| formula | space group | case | functional | result |
|---|---|---|---|---|
| Cd2TiF6 | R-3 | - | r2SCAN+U | formation energy from the elements -2.83 eV/atom |
| Cs12P4O3Se5S8 | P1 | (010) surface plane | DFT-r2SCAN | specific surface energy 0.17 J m-2 |
| ZnAl2Te4 | I-4 | - | r2SCAN+rVV10 | rigidity modulus 23 GPa; Young's modulus of elasticity 56 GPa |
| MgRu3Sb3 | Ia-3d | - | r2SCAN+rVV10 | average volume per atom 17.8 A^3/atom |
| CuZn2GaS4 | I-4 | - | DFT-r2SCAN | calculated bandgap 1.64 eV |
| RuSi3 | I4/mmm | - | DFT-r2SCAN | net spin moment 0.00 μ_B/atom |
| full-Heusler Fe2CrGa | - | (111) surface plane | DFT-PBEsol | specific surface energy 2.65 J m-2 |
| MnAl3Ge | Pmm2 | - | DFT-r2SCAN | average volume per atom 16.3 A^3/atom |